Computed values

Formula  Symmetry  System  Theory  Remark  Result  measured
monoclinic AlSb2Ti5  C2/c  -  r²SCAN+SOC  -  mean density of states in a window of roughly ±0.4 eV centred on E_F 0.842 states/eV per atom  -
gamma′-Co3Ta  -  point defect Mo_{Ta}, 1 in 8  HISS  -  mean density of states in a window of roughly ±0.4 eV centred on E_F 0.375 states/eV per atom  -
orthorhombic As3SSn4  Cmmm  neutral point defect S_{Sn} (next to 5 As and 1 S), 32-atom cell  HSE06  -  mean density of states in a window of roughly ±0.4 eV centred on E_F 0.334 states/eV per atom  -
orthorhombic B2FeLaPt  F222  -  PBEsol  doubtful: it relaxed to a cell whose proportions differ from the given one's by over 8%  mean density of states in a window of roughly ±0.4 eV centred on E_F 0.481 states/eV per atom; Hill-averaged shear modulus G_H 86.14 GPa; Hill Young's modulus E_H 214.2 GPa; isotropic Poisson ratio (VRH) 0.243; polycrystalline longitudinal elastic wave velocity v_l 5.146 km s⁻¹; transverse acoustic velocity v_T in polycrystalline form 2.997 km s⁻¹  -
tetragonal Si4Ti5  P4_12_12  point defect Zr_{Ti} (14-fold site), 1 in 20  BEEF-vdW  -  mean density of states in a window of roughly ±0.4 eV centred on E_F 0.648 states/eV per atom  -
HfTi2Ni2Si3  Pm  -  HSE06  -  mean density of states in a window of roughly ±0.4 eV centred on E_F 0.537 states/eV per atom  -
tetragonal Pt5Ti3  P4/mmm  neutral point defect Va_{Pt} (next to 2 Pt and 8 Ti), 32-atom cell  LDA  -  mean density of states in a window of roughly ±0.4 eV centred on E_F 0.585 states/eV per atom  -
tetragonal CrZnZr2  P4/mmm  point defect Ti_{Cr}, 1 in 8  PBEsol  -  mean density of states in a window of roughly ±0.4 eV centred on E_F 1.104 states/eV per atom; spin polarization P close to the Fermi level -7.86 %; cell spin magnetic moment 1.49 μ_B; largest on-site spin moment 0.392 μ_B  -
trigonal AsCNTi3  P-3m1  -  BEEF-vdW  -  mean density of states in a window of roughly ±0.4 eV centred on E_F 0.400 states/eV per atom  -
Cu3Au-type MnNi3  -  -  AM05  -  mean density of states in a window of roughly ±0.4 eV centred on E_F 1.233 states/eV per atom; spin polarization P close to the Fermi level 11.01 %; largest on-site spin moment 3.142 μ_B  ordered moment = 3.18 μB (for Mn, ordered alloy, average Mn moment)
Hf4SnC2Bi  P-6m2  neutral O interstitial, 32-atom cell  PBEsol  -  mean density of states in a window of roughly ±0.4 eV centred on E_F 0.363 states/eV per atom  -
tetragonal InPd2Zr3  P4/mmm  point defect Ag_{In}, 1 in 4  HSE06  -  mean density of states in a window of roughly ±0.4 eV centred on E_F 0.773 states/eV per atom  -
monoclinic CGe5Sn2  Pm  neutral point defect Sn_{i}, 32-atom cell  PBEsol  -  mean density of states in a window of roughly ±0.4 eV centred on E_F 0.258 states/eV per atom  -
LaPt2Zn4  P42/mnm  neutral Ar interstitial, 28-atom cell  r²SCAN+SOC  -  mean density of states in a window of roughly ±0.4 eV centred on E_F 0.332 states/eV per atom  -
Ba2SrIn  P4mm  neutral C interstitial, 32-atom cell  MS-PBEl  -  mean density of states in a window of roughly ±0.4 eV centred on E_F 1.064 states/eV per atom  -
cubic Pd2ScY  Fm-3m  neutral point defect Y_{Sc}, 32-atom cell  HSE06  -  mean density of states in a window of roughly ±0.4 eV centred on E_F 0.509 states/eV per atom  -